Computed values

| Formula | Symmetry | Theory | Result |
|---|---|---|---|
| ThRuIn | C2/m | r2SCAN | average Bader volume of Th 23.8 Å3; average Bader volume of Ru 22.3 Å3; average Bader volume of In 23.6 Å3 |
| tetragonal HfZn₂Sn | P4/mmm, No. 123 | r2SCAN | C11 189 GPa; C12 77.5 GPa; C13 60.9 GPa; C33 179 GPa; C44 60.7 GPa; C66 60.6 GPa |